Relaxed structures from a DFT study of interstitial O at the threading edge (a-type) dislocation in GaN (P63mc)

They can include metastable forms and reference structures, such as a clean host or a free molecule. Learned potentials proposed many of the starting structures, and made any amorphous part.

The defect in the dipole's cell (Ga340N340O, charge -1, net moment 1 μB), relaxed in r2SCAN:
681
Lattice="27.1054 0 -0.0001 1.511 27.6512 -0.0001 0 0 10.3674" pbc="T T T"
Ga 19.521 1.549 0.001
Ga 16.191 1.609 0.001
Ga 22.859 1.6 0.001
Ga 12.822 1.767 0.002
Ga 26.246 1.754 0.002
Ga 2.555 1.938 0.002
Ga 9.428 1.948 0.002
Ga 17.883 4.29 0
Ga 21.162 4.279 0
Ga 4.121 4.736 0.003
Ga 7.868 4.753 0.004
Ga 19.523 7.014 0
Ga 22.719 7.037 -0.001
Ga 16.336 7.075 -0.001
Ga 10.044 7.4 -0.001
Ga 17.975 9.809 0.002
Ga 21.074 9.777 0.001
Ga 14.912 9.944 0.002
Ga 24.164 9.854 0.002
Ga 27.193 10.046 0.002
Ga 11.896 10.13 0.003
Ga 8.969 10.414 -0.001
Ga 19.519 12.549 -0.001
Ga 22.579 12.571 -0.001
Ga 16.497 12.696 0
Ga 25.587 12.769 -0.001
Ga 13.501 12.896 0.002
Ga 1.444 13.057 0
Ga 10.527 13.122 0.003
Ga 4.452 13.264 0.002
Ga 7.514 13.284 0.003
Ga 15.076 15.664 0
Ga 26.982 15.768 0
Ga 12.079 15.862 0.004
Ga 2.896 15.972 0.004
Ga 9.046 16.013 0.006
Ga 5.969 16.054 0.005
Ga 16.726 18.411 0.007
Ga 25.334 18.474 0.007
Ga 13.694 18.603 0.005
Ga 1.276 18.682 0.005
Ga 10.62 18.747 0.006
Ga 4.381 18.796 0.005
Ga 7.506 18.815 0.006
Ga 15.556 21.289 0.003
Ga 26.519 21.337 0.003
Ga 2.667 21.493 0.003
Ga 9.113 21.545 0.003
Ga 12.326 21.451 0.003
Ga 5.896 21.561 0.003
Ga 21.032 23.687 0.004
Ga 24.543 23.907 0
Ga 14.142 24.077 0
Ga 27.951 24.103 0
Ga 4.2 24.248 0.001
Ga 10.806 24.231 0.001
Ga 7.506 24.289 0.002
Ga 19.348 26.486 0.003
Ga 22.718 26.489 0.003
Ga 15.944 26.657 0.003
Ga 26.138 26.663 0.003
Ga 2.443 26.845 0.002
Ga 12.554 26.84 0.002
Ga 5.835 26.998 0.001
Ga 9.176 26.996 0.001
N 17.977 9.816 1.947
N 21.077 9.78 1.945
N 24.17 9.859 1.945
N 14.906 9.952 1.949
N 11.877 10.143 1.948
N 27.211 10.053 1.944
N 3.036 10.374 1.927
N 8.943 10.416 1.928
N 5.989 10.649 1.904
N 19.525 12.561 1.934
N 22.573 12.583 1.934
N 16.501 12.702 1.94
N 25.583 12.774 1.937
N 13.507 12.912 1.946
N 1.438 13.065 1.939
N 10.532 13.133 1.942
N 4.439 13.291 1.933
N 7.526 13.312 1.934
N 21.036 15.295 1.916
N 18.043 15.428 1.924
N 24.026 15.472 1.923
N 15.077 15.681 1.943
N 26.979 15.781 1.94
N 12.083 15.878 1.945
N 2.89 15.988 1.941
N 9.056 16.03 1.944
N 5.971 16.067 1.943
N 19.571 18.106 1.874
N 22.487 18.124 1.874
N 16.684 18.436 1.941
N 25.372 18.495 1.939
N 13.675 18.62 1.946
N 1.294 18.695 1.944
N 4.388 18.802 1.948
N 7.51 18.822 1.949
N 10.616 18.758 1.949
N 18.571 21.148 1.901
N 23.482 21.172 1.9
N 15.464 21.306 1.944
N 26.607 21.349 1.943
N 19.522 1.529 1.966
N 16.193 1.587 1.968
N 22.858 1.574 1.967
N 12.818 1.748 1.967
N 26.252 1.73 1.966
N 2.562 1.915 1.969
N 9.421 1.929 1.969
N 5.995 2.093 1.976
N 17.882 4.278 1.962
N 21.164 4.264 1.961
N 24.472 4.336 1.963
N 14.588 4.371 1.964
N 0.73 4.497 1.965
N 11.243 4.536 1.966
N 4.168 4.71 1.974
N 7.819 4.728 1.975
N 19.524 7.009 1.955
N 22.733 7.031 1.955
N 16.324 7.073 1.956
N 25.954 7.145 1.956
N 13.121 7.211 1.958
N 2.092 7.361 1.954
N 9.893 7.412 1.956
N 5.212 7.796 1.954
N 6.78 7.806 1.955
N 2.696 21.49 1.952
N 9.107 21.543 1.955
N 12.297 21.454 1.952
N 5.904 21.557 1.954
N 21.032 23.628 1.985
N 17.502 23.881 1.967
N 24.57 23.898 1.966
N 14.124 24.068 1.96
N 27.969 24.089 1.96
N 4.206 24.232 1.961
N 10.801 24.218 1.962
N 7.507 24.276 1.962
N 19.349 26.456 1.973
N 22.717 26.457 1.973
N 15.936 26.638 1.967
N 26.146 26.639 1.966
N 2.448 26.821 1.965
N 12.55 26.82 1.965
N 5.833 26.975 1.968
N 9.178 26.975 1.968
Ga 19.904 19.935 2.54
Ga 22.153 19.954 2.541
Ga 17.852 0.664 2.594
Ga 21.192 0.663 2.594
Ga 14.473 0.823 2.594
Ga 24.585 0.822 2.595
Ga 0.889 1.004 2.595
Ga 11.085 1.006 2.595
Ga 4.309 1.176 2.593
Ga 7.68 1.177 2.593
Ga 16.219 3.434 2.594
Ga 19.521 3.375 2.594
Ga 22.829 3.42 2.594
Ga 12.883 3.587 2.594
Ga 26.184 3.566 2.594
Ga 2.482 3.754 2.599
Ga 9.5 3.771 2.599
Ga 5.995 3.97 2.599
Ga 17.909 6.12 2.594
Ga 21.135 6.106 2.594
Ga 14.688 6.215 2.594
Ga 24.372 6.176 2.593
Ga 0.527 6.333 2.593
Ga 11.451 6.376 2.593
Ga 3.817 6.532 2.595
Ga 8.176 6.553 2.596
Ga 19.52 8.849 2.595
Ga 16.403 8.916 2.596
Ga 22.649 8.87 2.595
Ga 25.756 8.982 2.597
Ga 13.325 9.055 2.598
Ga 1.699 9.186 2.599
Ga 10.292 9.245 2.599
Ga 4.611 9.552 2.593
Ga 7.378 9.569 2.593
Ga 21.057 11.612 2.591
Ga 17.98 11.651 2.593
Ga 24.13 11.694 2.592
Ga 14.945 11.798 2.595
Ga 27.151 11.896 2.593
Ga 11.946 11.995 2.595
Ga 3.007 12.197 2.595
Ga 8.973 12.238 2.596
Ga 5.988 12.405 2.595
Ga 19.51 14.384 2.585
Ga 22.575 14.406 2.585
Ga 16.498 14.54 2.589
Ga 25.582 14.61 2.588
Ga 13.522 14.764 2.593
Ga 1.439 14.898 2.593
Ga 10.528 14.967 2.595
Ga 4.447 15.096 2.597
Ga 7.507 15.117 2.597
Ga 21.036 17.108 2.559
Ga 18.063 17.256 2.585
Ga 24.007 17.299 2.586
Ga 15.125 17.531 2.594
Ga 26.941 17.62 2.594
Ga 12.11 17.717 2.595
Ga 2.866 17.813 2.596
Ga 5.954 17.889 2.596
Ga 9.05 17.854 2.596
Ga 16.963 20.267 2.59
Ga 25.1 20.32 2.589
Ga 1.135 20.521 2.587
Ga 13.839 20.455 2.586
Ga 4.317 20.63 2.591
Ga 10.681 20.589 2.591
Ga 7.503 20.652 2.592
Ga 19.147 22.887 2.606
Ga 22.918 22.909 2.605
Ga 15.752 23.119 2.587
Ga 26.329 23.158 2.588
Ga 2.569 23.317 2.589
Ga 12.426 23.283 2.589
Ga 5.867 23.389 2.591
Ga 9.142 23.377 2.591
Ga 21.032 25.524 2.595
Ga 17.598 25.71 2.592
Ga 24.475 25.724 2.592
Ga 14.203 25.898 2.592
Ga 27.889 25.916 2.592
Ga 4.17 26.069 2.592
Ga 7.506 26.117 2.592
Ga 10.835 26.057 2.592
N 19.752 19.803 4.445
N 22.312 19.828 4.445
N 17.913 6.125 4.547
N 21.128 6.112 4.547
N 14.711 6.215 4.547
N 24.348 6.182 4.546
N 0.447 6.325 4.543
N 11.534 6.364 4.544
N 3.562 6.491 4.524
N 8.438 6.511 4.525
N 19.517 8.842 4.539
N 16.404 8.904 4.54
N 22.643 8.862 4.538
N 13.34 9.038 4.54
N 25.741 8.968 4.537
N 1.663 9.165 4.534
N 10.332 9.22 4.536
N 4.54 9.536 4.505
N 7.453 9.553 4.506
N 17.969 11.63 4.532
N 21.056 11.594 4.53
N 24.14 11.673 4.531
N 14.933 11.774 4.536
N 27.162 11.874 4.533
N 11.94 11.972 4.538
N 3.006 12.188 4.526
N 8.978 12.23 4.528
N 5.99 12.367 4.515
N 19.499 14.35 4.517
N 22.589 14.372 4.517
N 16.477 14.509 4.527
N 25.605 14.581 4.526
N 13.507 14.738 4.537
N 1.453 14.882 4.532
N 10.517 14.952 4.536
N 4.457 15.077 4.531
N 7.5 15.098 4.532
N 21.037 17.036 4.482
N 18.038 17.207 4.513
N 24.033 17.253 4.514
N 15.115 17.507 4.536
N 26.951 17.602 4.534
N 12.1 17.701 4.541
N 2.874 17.8 4.538
N 9.042 17.842 4.54
N 5.954 17.88 4.539
N 16.952 20.264 4.537
N 25.115 20.322 4.535
N 13.828 20.45 4.543
N 1.147 20.521 4.541
N 4.32 20.632 4.545
N 10.674 20.588 4.546
N 7.501 20.653 4.546
N 17.848 0.693 4.561
N 21.196 0.694 4.561
N 14.47 0.854 4.558
N 24.588 0.858 4.557
N 0.89 1.038 4.559
N 11.083 1.035 4.559
N 4.314 1.212 4.564
N 7.675 1.211 4.564
N 19.52 3.394 4.555
N 22.828 3.442 4.554
N 16.219 3.453 4.555
N 12.889 3.604 4.556
N 26.177 3.588 4.555
N 2.47 3.771 4.562
N 9.512 3.784 4.563
N 5.996 4.032 4.575
N 19.167 22.933 4.577
N 22.903 22.957 4.575
N 15.75 23.144 4.557
N 26.331 23.188 4.556
N 2.573 23.339 4.553
N 12.422 23.301 4.554
N 5.868 23.406 4.553
N 9.139 23.391 4.553
N 21.033 25.56 4.568
N 17.595 25.747 4.559
N 24.478 25.765 4.558
N 14.198 25.931 4.556
N 27.894 25.954 4.556
N 4.176 26.101 4.557
N 7.505 26.142 4.557
N 10.828 26.086 4.558
Ga 4.885 7.713 5.089
Ga 7.111 7.729 5.091
Ga 19.521 1.547 5.185
Ga 16.192 1.607 5.184
Ga 22.858 1.599 5.184
Ga 12.822 1.769 5.185
Ga 26.247 1.756 5.185
Ga 2.556 1.94 5.185
Ga 9.427 1.95 5.185
Ga 5.996 2.126 5.183
Ga 17.883 4.29 5.183
Ga 21.162 4.278 5.183
Ga 14.595 4.383 5.182
Ga 24.463 4.353 5.182
Ga 0.709 4.51 5.18
Ga 11.265 4.545 5.18
Ga 4.121 4.737 5.187
Ga 7.867 4.754 5.187
Ga 19.523 7.013 5.183
Ga 22.719 7.036 5.183
Ga 16.336 7.074 5.183
Ga 25.909 7.146 5.181
Ga 13.168 7.208 5.181
Ga 1.945 7.352 5.182
Ga 10.043 7.4 5.183
Ga 17.975 9.808 5.185
Ga 21.074 9.776 5.184
Ga 14.91 9.941 5.186
Ga 24.164 9.853 5.185
Ga 27.195 10.043 5.186
Ga 11.896 10.129 5.186
Ga 3.013 10.374 5.182
Ga 8.969 10.414 5.183
Ga 5.99 10.573 5.171
Ga 19.52 12.55 5.182
Ga 22.578 12.572 5.182
Ga 16.492 12.687 5.183
Ga 25.592 12.76 5.183
Ga 13.5 12.894 5.184
Ga 1.445 13.055 5.183
Ga 10.526 13.121 5.186
Ga 4.452 13.264 5.185
Ga 7.514 13.284 5.186
Ga 21.038 15.278 5.165
Ga 18.038 15.411 5.176
Ga 24.032 15.457 5.176
Ga 15.073 15.662 5.18
Ga 26.985 15.766 5.18
Ga 12.076 15.861 5.187
Ga 2.899 15.972 5.187
Ga 9.045 16.012 5.189
Ga 5.97 16.054 5.188
Ga 19.609 18.1 5.151
Ga 22.448 18.125 5.151
Ga 16.707 18.424 5.167
Ga 25.35 18.487 5.167
Ga 13.681 18.607 5.186
Ga 1.289 18.686 5.186
Ga 10.614 18.747 5.189
Ga 4.386 18.796 5.188
Ga 7.506 18.816 5.189
Ga 18.688 21.106 5.209
Ga 23.375 21.134 5.205
Ga 15.478 21.302 5.183
Ga 26.595 21.351 5.182
Ga 2.693 21.497 5.184
Ga 9.106 21.547 5.186
Ga 12.298 21.455 5.185
Ga 5.902 21.563 5.186
Ga 21.033 23.653 5.206
Ga 17.514 23.899 5.192
Ga 24.561 23.921 5.191
Ga 14.129 24.089 5.185
Ga 27.964 24.115 5.185
Ga 10.801 24.236 5.185
Ga 4.205 24.253 5.185
Ga 7.506 24.292 5.185
Ga 19.349 26.479 5.183
Ga 22.717 26.482 5.184
Ga 15.94 26.662 5.187
Ga 26.142 26.668 5.187
Ga 12.551 26.845 5.186
Ga 2.446 26.85 5.186
Ga 5.836 27.001 5.185
Ga 9.175 26.998 5.185
O 21.018 20.924 7.012
N 22.861 1.58 7.15
N 26.253 1.732 7.15
N 17.882 4.28 7.145
N 21.165 4.266 7.145
N 24.473 4.338 7.146
N 14.587 4.373 7.147
N 0.731 4.498 7.149
N 19.524 7.01 7.139
N 22.733 7.032 7.139
N 16.323 7.074 7.14
N 25.955 7.146 7.14
N 13.121 7.212 7.142
N 2.093 7.361 7.138
N 9.893 7.412 7.14
N 5.212 7.796 7.138
N 6.781 7.806 7.139
N 17.977 9.816 7.13
N 21.077 9.781 7.129
N 24.17 9.86 7.129
N 14.906 9.953 7.133
N 11.877 10.142 7.132
N 27.211 10.053 7.128
N 3.036 10.374 7.11
N 8.943 10.416 7.112
N 5.989 10.648 7.088
N 19.525 12.562 7.117
N 22.573 12.584 7.117
N 16.502 12.703 7.125
N 25.582 12.775 7.123
N 13.506 12.911 7.129
N 1.438 13.064 7.122
N 10.531 13.132 7.125
N 4.439 13.29 7.116
N 7.526 13.311 7.117
N 21.036 15.296 7.09
N 18.044 15.428 7.111
N 24.023 15.474 7.11
N 15.076 15.677 7.125
N 26.98 15.777 7.122
N 12.082 15.876 7.129
N 2.891 15.987 7.125
N 9.055 16.029 7.128
N 5.971 16.066 7.127
N 19.583 18.111 7.083
N 22.473 18.134 7.082
N 16.671 18.431 7.115
N 25.383 18.492 7.113
N 13.667 18.62 7.13
N 1.301 18.695 7.128
N 4.391 18.802 7.132
N 7.509 18.822 7.133
N 10.613 18.758 7.133
N 18.417 21.163 7.136
N 23.632 21.191 7.135
N 15.404 21.316 7.135
N 26.665 21.361 7.134
N 2.716 21.494 7.137
N 9.102 21.545 7.139
N 12.276 21.457 7.137
N 5.908 21.558 7.139
N 14.121 24.073 7.146
N 27.974 24.095 7.146
N 4.208 24.234 7.146
N 10.799 24.221 7.146
N 7.507 24.278 7.146
N 2.45 26.824 7.149
N 12.549 26.823 7.15
N 19.522 1.534 7.15
N 16.19 1.592 7.15
N 12.817 1.749 7.15
N 2.562 1.917 7.153
N 9.421 1.93 7.153
N 5.995 2.094 7.16
N 11.243 4.536 7.15
N 4.168 4.71 7.158
N 7.818 4.729 7.159
N 21.034 23.697 7.171
N 17.504 23.888 7.154
N 24.571 23.908 7.153
N 19.345 26.472 7.155
N 22.722 26.473 7.155
N 15.935 26.641 7.152
N 26.148 26.643 7.151
N 5.834 26.977 7.152
N 9.178 26.977 7.152
Ga 19.709 19.904 7.701
Ga 22.345 19.928 7.7
Ga 17.848 0.673 7.776
Ga 21.196 0.673 7.776
Ga 14.473 0.826 7.778
Ga 24.586 0.825 7.778
Ga 0.889 1.006 7.78
Ga 11.085 1.008 7.779
Ga 4.309 1.177 7.777
Ga 7.68 1.178 7.777
Ga 16.218 3.437 7.777
Ga 19.521 3.379 7.777
Ga 22.831 3.423 7.777
Ga 12.883 3.588 7.778
Ga 26.185 3.567 7.778
Ga 2.482 3.754 7.783
Ga 9.5 3.771 7.782
Ga 5.995 3.97 7.783
Ga 17.909 6.122 7.778
Ga 21.135 6.107 7.777
Ga 14.687 6.216 7.778
Ga 24.373 6.178 7.777
Ga 0.527 6.333 7.777
Ga 11.451 6.377 7.777
Ga 3.817 6.533 7.778
Ga 8.176 6.553 7.78
Ga 19.52 8.85 7.778
Ga 16.403 8.916 7.78
Ga 22.649 8.871 7.779
Ga 25.756 8.982 7.78
Ga 13.325 9.056 7.782
Ga 1.699 9.187 7.783
Ga 10.292 9.245 7.783
Ga 4.611 9.552 7.777
Ga 7.378 9.569 7.777
Ga 21.057 11.612 7.775
Ga 17.98 11.651 7.777
Ga 24.13 11.694 7.776
Ga 14.945 11.798 7.779
Ga 27.151 11.897 7.777
Ga 11.946 11.995 7.779
Ga 3.007 12.196 7.778
Ga 8.973 12.238 7.779
Ga 5.988 12.404 7.779
Ga 19.513 14.383 7.767
Ga 22.573 14.404 7.767
Ga 16.497 14.54 7.774
Ga 25.582 14.61 7.772
Ga 13.521 14.761 7.776
Ga 1.44 14.896 7.776
Ga 10.527 14.965 7.779
Ga 4.448 15.095 7.781
Ga 7.507 15.116 7.781
Ga 21.036 17.089 7.75
Ga 18.048 17.251 7.754
Ga 24.019 17.296 7.753
Ga 15.117 17.525 7.772
Ga 26.948 17.615 7.771
Ga 12.105 17.715 7.778
Ga 2.87 17.81 7.779
Ga 5.955 17.888 7.78
Ga 9.048 17.853 7.78
Ga 16.868 20.261 7.78
Ga 25.193 20.315 7.78
Ga 1.167 20.521 7.778
Ga 13.806 20.455 7.777
Ga 4.326 20.63 7.778
Ga 10.671 20.589 7.777
Ga 7.503 20.651 7.778
Ga 19.187 22.872 7.753
Ga 22.886 22.899 7.755
Ga 15.755 23.124 7.766
Ga 26.327 23.164 7.766
Ga 2.571 23.319 7.773
Ga 12.424 23.285 7.772
Ga 5.868 23.391 7.775
Ga 9.141 23.378 7.775
Ga 21.033 25.558 7.774
Ga 17.601 25.712 7.775
Ga 24.473 25.728 7.776
Ga 14.203 25.901 7.776
Ga 27.89 25.919 7.777
Ga 4.171 26.07 7.776
Ga 7.506 26.119 7.776
Ga 10.835 26.059 7.776
N 20.238 19.851 9.638
N 21.821 19.863 9.638
N 17.846 0.697 9.745
N 21.197 0.698 9.745
N 14.472 0.851 9.742
N 24.586 0.854 9.742
N 0.888 1.035 9.743
N 11.085 1.032 9.744
N 4.314 1.21 9.748
N 7.675 1.209 9.748
N 19.52 3.396 9.739
N 22.829 3.443 9.738
N 16.218 3.454 9.739
N 12.89 3.603 9.739
N 26.177 3.587 9.739
N 2.47 3.769 9.746
N 9.513 3.782 9.747
N 17.913 6.126 9.731
N 21.128 6.113 9.731
N 14.711 6.216 9.731
N 24.348 6.182 9.73
N 0.447 6.325 9.727
N 11.535 6.364 9.728
N 3.561 6.491 9.708
N 8.438 6.511 9.709
N 19.517 8.843 9.723
N 16.404 8.905 9.723
N 22.643 8.863 9.722
N 13.341 9.04 9.723
N 25.741 8.969 9.721
N 1.662 9.166 9.718
N 10.333 9.221 9.72
N 4.539 9.537 9.689
N 7.453 9.553 9.69
N 17.968 11.631 9.716
N 21.056 11.596 9.714
N 24.14 11.674 9.714
N 14.937 11.78 9.72
N 27.158 11.88 9.717
N 11.941 11.974 9.722
N 3.005 12.189 9.709
N 8.978 12.231 9.711
N 5.99 12.368 9.699
N 19.499 14.35 9.699
N 22.589 14.372 9.699
N 16.49 14.525 9.712
N 25.592 14.597 9.71
N 13.512 14.741 9.721
N 1.448 14.885 9.715
N 10.52 14.953 9.72
N 4.455 15.078 9.714
N 7.5 15.099 9.716
N 21.038 17.009 9.661
N 18.075 17.245 9.683
N 23.997 17.291 9.682
N 15.136 17.511 9.719
N 26.932 17.606 9.716
N 12.11 17.703 9.725
N 2.865 17.802 9.722
N 9.045 17.844 9.724
N 5.951 17.881 9.723
N 17.096 20.239 9.731
N 24.971 20.296 9.73
N 13.879 20.447 9.735
N 28.202 20.518 9.733
N 4.305 20.633 9.732
N 10.69 20.588 9.733
N 7.502 20.653 9.732
N 19.211 22.93 9.735
N 22.86 22.953 9.735
N 15.774 23.13 9.737
N 26.308 23.173 9.737
N 2.563 23.334 9.737
N 12.431 23.296 9.737
N 5.865 23.404 9.737
N 9.142 23.389 9.737
N 17.603 25.738 9.745
N 24.47 25.756 9.745
N 14.204 25.922 9.742
N 27.888 25.945 9.741
N 4.173 26.097 9.742
N 7.506 26.139 9.741
N 10.831 26.082 9.742
N 5.996 4.03 9.759
N 21.033 25.581 9.756
Ga 4.885 7.714 10.273
Ga 7.111 7.729 10.274
Ga 19.648 18.09 10.348
Ga 22.414 18.11 10.349
Ga 5.996 2.124 10.366
Ga 14.595 4.384 10.366
Ga 24.464 4.353 10.366
Ga 0.709 4.51 10.364
Ga 11.265 4.544 10.364
Ga 25.909 7.147 10.365
Ga 13.168 7.209 10.365
Ga 1.945 7.353 10.366
Ga 3.012 10.374 10.366
Ga 5.99 10.573 10.355
Ga 21.038 15.261 10.365
Ga 18.052 15.428 10.361
Ga 24.019 15.474 10.361
Ga 18.835 21.109 10.361
Ga 23.225 21.134 10.359
Ga 17.531 23.885 10.366
